NH₄Al(CO₃)(OH)₂ (space group #62) / r²SCAN+rVV10 / V/N 8 A^3/atom
K₂NaO₁₂Pu₃ (space group #166) / r²SCAN+U / number of 2p electrons per oxygen atom in filled states 4.4 / O 2p-band center vs. VBM (occupied states) -2.35 eV
GaLiPdTi (space group #216) / r²SCAN / C11 170 GPa / C12 107 GPa / C44 111 GPa
BiO₆SbZn₂ (space group #146) / r²SCAN / C15 18.3 GPa
CoPdTiZr (space group #99) / r²SCAN / average Bader volume of Zr 15.3 Å³ / average Bader volume of Ti 9.8 Å³ / average Bader volume of Co 17.3 Å³ / average Bader volume of Pd 20.9 Å³
Cl₉Fe₂Tl₃ (space group #164) / r²SCAN+U+rVV10 shifted to the HSE06 gap / lowest photon energy with direct absorption coefficient α_dir ≥ 1 μm⁻¹ 2.94 eV / calculated absorption onset energy minus bandgap 0.20 eV / lowest photon energy with direct absorption coefficient α_dir ≥ 10 μm⁻¹ 3.03 eV / α_direct at λ = 589 nm 0.00 per μm / theoretical maximum power conversion efficiency of a 0.5 μm thick solar cell from direct absorption 5.1 %
Ga₇Pd₅Y (space group #44) / r²SCAN / CIELAB lightness L* 78 / a* 3 / CIELAB b* (+ yellow, − blue) 4 / C*_ab 5
TiW (space group #59) / r²SCAN / Bader partial charge averaged over Ti sites 1.04 e / Bader partial charge averaged over W sites -1.04 e